formula & case & method & remark & result \\
\hline
electron-attachment-induced fragmentation of vapor-phase ReO$_2$Br into ReOBr⁻ and neutral O & - & CCSD(T)//ωB97X-D3(BJ) & not checked against measurements; some of this molecule's thresholds have a large triples correction & reaction threshold energy from thermochemistry at 0 K 4.63 eV \\
Hf(NH$_2$)Br(ad) → Hf(HBr)(NH)(ad) on HfN(100) (Hf/N-terminated) & - & harmonic transition-state theory on rev-vdW-DF2 & this method missed its lab check on barriers; the program warned about an electronic state; probably too high; only an estimate, as no saddle converged & log10 k$_f$(200 °C) in s⁻¹ -16.1; log10 k$_f$(300 °C) in s⁻¹ -10.7; log10 k$_f$(400 °C) in s⁻¹ -6.8 \\
single hydrogen atom on a suspended graphene membrane with one six-membered ring removed and the 6 pore-rim atoms replaced by nitrogen & - & r²SCAN+rVV10 & not checked against measurements; roughly relaxed, and needn't be a minimum or a saddle & energy relative to the free atom (held at the neck of the widest channel) -0.04 eV \\
a-HfO$_2$ with an OH site density of 6.7 sites/nm² & reaction Mo(CO)6 → Mo(CO)5* + CO, 1.19 nm² cell, gas at 10 Pa & transition-state theory on HSE06-D3(BJ)//r²SCAN+rVV10 & r2SCAN+rVV10 missed its lab check on sticking probabilities; one patch of a glass that a learned potential made & Arrhenius E$_a$ of the reaction from the adsorbed state at 250 °C 1.20 eV; log10 of the first-order rate constant for reaction of the adsorbed species, in s⁻¹, at 250 °C 1.3; lg(k$_{rev}$/s⁻¹), T = 250 °C 6.9; log10 of the reaction probability at 250 °C -7.3 \\